DFT results

- amorphous SiO2 with 4.1 OH per nm², reaction C2H3O2* + H2O → AcOH + OH* at a full inhibitor layer of acetic acid (bound by AcOH + OH* → C2H3O2* + H2O; 3.4 per nm²), 1.45 nm² cell, gas at 10 Pa: transition-state theory on optB88-vdW//r2SCAN+rVV10 (remark: r2SCAN+rVV10 missed its lab check on layers' densities and losses; one patch of a glass that a learned potential made; the slab has a lower form) E_a for desorption of the gaseous product (Arrhenius, 250 °C) 0.66 eV, log10 k in s⁻¹ for the product desorption step at 250 °C 10.0